DFT (PBE) run on PbRuSr2O6 (P4/mmm, #123) finished: volume = 15 Å³/atom